DFT-r2SCAN gives YGa2Ge2 (P-3m1) a N(E) within ~0.2 eV of EF of 0.272 states/eV per atom, an orientationally averaged unscreened plasma frequency of 4.863 eV, a basal-plane Drude plasma energy ħω_p of 5.505 eV, a Drude ħω_p (c-axis component) of 3.213 eV, an orientation-averaged ρλ product of 19.19 10⁻¹⁶ Ω m² and a basal-plane ρλ of 15.50 10⁻¹⁶ Ω m².
DFT-PBEsol predicts that TaMn (Pm-3m, No. 221) has a N(E) within ~0.2 eV of EF of 0.279 states/eV per atom, an average Fermi velocity of 6.221 10⁵ m/s, a VRH shear modulus G of 117.1 GPa, a modulus of elasticity (Hill average) of 305.6 GPa, a C11 of 502.3 GPa and a C12 of 140.3 GPa.
HISS gives CoPdNi2 (R3m, No. 160) (+1.2% biaxial strain in the (0001) plane) (remark: doubtful: the cell isn't fully relaxed) a N(E) within ~0.2 eV of EF of 0.305 states/eV per atom, a spin polarization near the Fermi level of -26.76 %, a maximum local spin moment of 1.960 Bohr magnetons, a strain energy of -11.62 meV atom⁻¹ and an avg. in-plane stress (+ = tension) of -4.449 GPa.
mBEEF gives delta-Al3Ni2 (P-3m1, No. 164) (-3% uniaxial strain along [11-20]) a N(E) within ~0.2 eV of EF of 0.252 states/eV per atom, a strain energy of 8.382 meV atom⁻¹ and a uniaxial stress σ (positive in tension) of -6.649 GPa.
SOGGA gives MoPt2Ni (P4/mmm, No. 123) a N(E) within ~0.2 eV of EF of 1.320 states/eV per atom, an average Fermi velocity of 2.742 10⁵ m/s, a spin polarization near the Fermi level of 8.45 % and a maximum local spin moment of 0.767 Bohr magnetons.
DFT (LDA) predicts that Nb3Te2 (I4/mmm, No. 139) (+2% biaxial strain in the (001) plane, other dimensions held) has a N(E) within ~0.2 eV of EF of 0.559 states/eV per atom.
HSE12s gives MnFeSi8 (Cmmm, No. 65) (remark: doubtful: the cell isn't fully relaxed) a N(E) within ~0.2 eV of EF of 0.156 states/eV per atom, a spin polarization near the Fermi level of -12.27 % and a maximum local spin moment of 2.391 Bohr magnetons.
DFT-HSE06 predicts that L12 FePd3 has a N(E) within ~0.2 eV of EF of 0.328 states/eV per atom, a spin polarization near the Fermi level of -51.91 % and a maximum local spin moment of 3.851 Bohr magnetons. Experiment gives it an ordered moment of 2.73 μB (Cu3Au type, for Fe, 300 K, neutron diffraction and magnetization).
DFT-HSE06 predicts that Ti3Zn2Ga (P-3m1, No. 164) (on the lattice of Sc3Zn2Ga) has a N(E) within ~0.2 eV of EF of 0.605 states/eV per atom.
MS-PBEl predicts that HfPdAgSn (F-43m, No. 216) has a N(E) within ~0.2 eV of EF of 0.347 states/eV per atom and an average Fermi velocity of 7.015 10⁵ m/s.
MS2 predicts that AuAsTe (Cm) has a N(E) within ~0.2 eV of EF of 0.332 states/eV per atom.
DFT-HSE06 gives WNb2Rh3 (P4/mmm) a N(E) within ~0.2 eV of EF of 0.610 states/eV per atom.
AM05 predicts that YSc2GaC (P4/mmm) has a N(E) within ~0.2 eV of EF of 0.263 states/eV per atom.
HISS gives TiAgAl2 (Fm-3m, No. 225) a N(E) within ~0.2 eV of EF of 0.603 states/eV per atom and an average Fermi velocity of 4.056 10⁵ m/s.
MS1 predicts that Ta5Au (C2/m, No. 12) has a N(E) within ~0.2 eV of EF of 0.771 states/eV per atom.
DFT-r2SCAN predicts that Ti3Si (I4/mmm, No. 139) (on the lattice of Ti3Ge) has a N(E) within ~0.2 eV of EF of 0.826 states/eV per atom, an average Fermi velocity of 2.779 10⁵ m/s, an orientationally averaged unscreened plasma frequency of 3.619 eV, a basal-plane Drude plasma energy ħω_p of 3.864 eV, a Drude ħω_p (c-axis component) of 3.069 eV and an orientation-averaged ρλ product of 13.05 10⁻¹⁶ Ω m².